Computed values

According to PBE0-D3(BJ) on r2SCAN+rVV10 geometries, one H2O molecule in a-GeSe (site of lowest insertion energy in one supercell, nearest atom of the unperturbed glass 1.11 Å from its center, tightest contact O–Ge 2.00 Å) (remark: not checked against measurements; a learned potential made the glass) has a gas insertion energy E_ins (w.r.t. the free gas, negative for binding) of -0.52 eV.

According to PBEsol on r2SCAN geometries, Li at an interstitial site in Ta₄N₅ in I4/m (remark: not checked against measurements) has a Li defect formation energy (reference: elemental bulk Li) of -1.26 eV.